Calculated properties

PBEsol gives Nb3S4 [P6_3/m] a cell length a of 9.538 Å and a cell parameter along the c axis of 3.341 Å. In the lab, it shows a = 9.581, c = 3.375 Å (hexagonal). PBEsol gives In_Sb in AuSb [Pnma] (1/16 substitution) a cell length a of 8.224 Å, a unit-cell parameter b of 3.792 Å, a cell parameter along the c axis of 5.587 Å, an avg. dopant–NN distance (6 neighbors) of 2.870 Å and a volumetric strain based on volume per atom of -0.287 %. r²SCAN gives Al_Ga in Au5AgGa [P4/mmm] (1/4 substitution) a cell length a of 4.202 Å, a cell parameter along the c axis of 7.124 Å, an avg. dopant–NN distance (8 neighbors) of 2.586 Å and a volumetric strain based on volume per atom of -0.193 %. r²SCAN+D3(BJ) predicts that Cl substituting for S (site 1 of 2) in SnPt3S4Se4 [P-3m1] (1 in 16) has a cell length a of 3.663 Å, a cell parameter along the c axis of 21.71 Å, an avg. dopant–NN distance (3 neighbors) of 2.563 Å and a volumetric strain based on volume per atom of 0.652 %. PBEsol predicts that VMo6 [C2/m] has a cell length a of 7.607 Å, a unit-cell parameter b of 4.388 Å, a cell parameter along the c axis of 6.766 Å, a calculated density of 9.946 g/cm^3, a mean NN distance of 2.664 Å and an average distance from Mo to its 8 nearest neighbors of 2.689 Å. r²SCAN gives Mg3Y4Co2 [P2/m] a cell length a of 7.530 Å, a unit-cell parameter b of 3.690 Å, a cell parameter along the c axis of 8.244 Å, a calculated density of 4.215 g/cm^3, a mean NN distance of 2.763 Å and a ∠(a, c) of the conventional cell of 110.0 deg. r²SCAN gives In_Pt in Pt2Al3 [P-3m1] (8.33% In doping) a cell length a of 4.258 Å, a cell parameter along the c axis of 5.196 Å, an avg. dopant–NN distance (11 neighbors) of 2.853 Å and a volumetric strain based on volume per atom of 2.389 %. r²SCAN gives Sc substituting for In in rock-salt InP [Fm-3m] (1 in 16) a cell length a of 5.490 Å, an avg. dopant–NN distance (6 neighbors) of 2.727 Å and a volumetric strain based on volume per atom of -0.231 %. r²SCAN gives Mg3MoN3 [Cmcm] a cell length a of 8.382 Å, a unit-cell parameter b of 8.706 Å, a cell parameter along the c axis of 4.438 Å, a calculated density of 4.325 g/cm^3, a mean NN distance of 2.025 Å and a shortest interatomic distance of 1.942 Å. r²SCAN predicts that GaAl3PAs3 [Pmm2] has a cell length a of 3.976 Å, a unit-cell parameter b of 7.954 Å and a cell parameter along the c axis of 5.622 Å. r²SCAN predicts that Ti5Mo3Al4N4 [P3m1] has a cell length a of 2.970 Å and a cell parameter along the c axis of 27.18 Å. HSE06 gives Ru_Zr in monoclinic ZrO2 [P2_1/c] (1/8 substitution) a cell length a of 5.131 Å, a unit-cell parameter b of 5.140 Å, a cell parameter along the c axis of 5.337 Å, an avg. dopant–NN distance (7 neighbors) of 2.142 Å and a volumetric strain based on volume per atom of -0.966 %. r²SCAN gives Sc2SbSe [C2/m] a cell length a of 6.928 Å, a unit-cell parameter b of 4.001 Å, a cell parameter along the c axis of 6.990 Å, a calculated density of 5.278 g/cm^3, a mean NN distance of 2.813 Å and an average distance from Sb to its 6 nearest neighbors of 2.891 Å. r²SCAN gives ZrNbCoSi2 [I-4m2] a cell length a of 3.810 Å and a cell parameter along the c axis of 10.97 Å. r²SCAN predicts that Ta4AuC3 [P6_3/mmc] has a cell length a of 3.139 Å and a cell parameter along the c axis of 24.23 Å. r²SCAN predicts that BaSrZnAl [R3m] has a cell length a of 4.525 Å and a cell parameter along the c axis of 26.14 Å. r²SCAN predicts that Pb_Sn (next to 6 Sn) in Ba3Sn8Bi [P3m1] (4.17% Pb doping) has a cell length a of 6.484 Å, a cell parameter along the c axis of 10.97 Å, an avg. dopant–NN distance (6 neighbors) of 3.332 Å and a volumetric strain based on volume per atom of 1.153 %. r²SCAN gives In_Hg (next to 4 S) in Cd3Hg3S5Te [Cm] (1/9 substitution) a cell length a of 7.382 Å, a unit-cell parameter b of 12.81 Å, a cell parameter along the c axis of 6.952 Å, an avg. dopant–NN distance (4 neighbors) of 2.524 Å and a volumetric strain based on volume per atom of 0.860 %. r²SCAN predicts that Hg_Ga in Ta2GaC MAX phase (1/8 substitution) has a cell length a of 3.117 Å, a cell parameter along the c axis of 13.64 Å, an avg. dopant–NN distance (12 neighbors) of 2.999 Å and a volumetric strain based on volume per atom of 1.298 %. r²SCAN predicts that Si_As in YFe4As2 [P4_2/mnm] (1/8 substitution) has a cell length a of 7.558 Å, a cell parameter along the c axis of 3.718 Å, an avg. dopant–NN distance (6 neighbors) of 2.402 Å and a volumetric strain based on volume per atom of -0.226 %. r²SCAN gives Au_Ni in IrNi [R-3m] (1/16 substitution) a cell length a of 2.660 Å, a cell parameter along the c axis of 12.49 Å, an avg. dopant–NN distance (12 neighbors) of 2.687 Å and a volumetric strain based on volume per atom of 1.610 %. r²SCAN predicts that Ta4NbWP6 [Imm2] has a cell length a of 3.302 Å, a unit-cell parameter b of 6.577 Å and a cell parameter along the c axis of 17.20 Å. HSE06 gives BeHgS2 [R3m] a cell length a of 3.759 Å, a cell parameter along the c axis of 19.22 Å, a calculated density of 5.798 g/cm^3, a mean NN distance of 2.202 Å and a shortest interatomic distance of 2.041 Å. PBEsol predicts that Rh_Ti in rhombohedral BaTiO3 [R3m] (1/7 substitution) has a cell length a of 5.613 Å, a cell parameter along the c axis of 6.879 Å, an avg. dopant–NN distance (6 neighbors) of 2.004 Å and a volumetric strain based on volume per atom of -1.429 %. r²SCAN gives S_N in SrTaNO2 [P4mm] (1/6 substitution) a cell length a of 3.972 Å, a cell parameter along the c axis of 4.461 Å, an average distance from the impurity site to its closest neighbour of 2.453 Å and a volumetric strain based on volume per atom of 4.355 %. r²SCAN gives Be17Zr2 [R-3m] a cell length a of 7.511 Å and a cell parameter along the c axis of 10.97 Å. Measurements on it find a = 7.538, c = 11.015 Å (Nb2Be17 type). r²SCAN+D3(BJ) gives P_Te (4-fold site) in PdTe4 [Pmna] (1/32 substitution) a cell length a of 7.319 Å, a unit-cell parameter b of 7.067 Å, a cell parameter along the c axis of 5.377 Å, an avg. dopant–NN distance (4 neighbors) of 2.563 Å and a volumetric strain based on volume per atom of -0.585 %. r²SCAN predicts that Bi substituting for Ta (site 3 of 3) in Ta3Nb4N7 [P3m1] (16.7% Bi) has a cell length a of 2.971 Å, a cell parameter along the c axis of 20.52 Å, an avg. dopant–NN distance (6 neighbors) of 2.678 Å and a volumetric strain based on volume per atom of 3.518 %. r²SCAN gives La2GaN3 [C2/c] a cell length a of 5.713 Å, a unit-cell parameter b of 10.93 Å, a cell parameter along the c axis of 11.99 Å and a ∠(a, c) of the conventional cell of 93.48 deg. r²SCAN predicts that MnCoPt2Ni2 [P2/m] has a cell length a of 4.438 Å, a unit-cell parameter b of 2.713 Å, a cell parameter along the c axis of 6.450 Å, a calculated density of 13.31 g/cm^3, a mean NN distance of 2.578 Å and a ∠(a, c) of the conventional cell of 93.35 deg. r²SCAN gives Y3Ru3Zn8 [C2/m] a cell length a of 13.26 Å, a unit-cell parameter b of 8.994 Å and a cell parameter along the c axis of 4.256 Å. PBEsol predicts that Mn_Co in CoAg [R-3m] (1/16 substitution) has a cell length a of 2.676 Å, a cell parameter along the c axis of 13.36 Å, an avg. dopant–NN distance (12 neighbors) of 2.736 Å and a volumetric strain based on volume per atom of 0.667 %.